With HSE, we obtain for interstitial H near the interface of SiO2 on the polar faces of 4H-SiC (3.1 Å into the amorphous SiO2 from interface 2, the C face, (000-1), of 4H-SiC against SiO2, bonded to 1 O at charge +1, bonded to 1 O at charge -1) (remark: one site in one model; its rebonding leaves an atom further out short of a bond; the H stays a proton, with its electrons on the stack's own atoms; this method missed its lab check) a C$\bar{1}$3 isotropic hyperfine constant (A$_{iso}$) on the maximum-spin atom, charge state 0 of 100.5 MHz.

Calculations on substitutional C at the O site with added H near the interface between amorphous Al$_{2}$O$_{3}$ and bixbyite In$_{2}$O$_{3}$(001) (2.5 Å into the bixbyite In2O3 from interface 1) with HSE (remark: one site in one model; this method missed its lab check) yield a C$\bar{1}$3 isotropic hyperfine constant (A$_{iso}$) on the maximum-spin atom, charge state 0 of 59.0 MHz.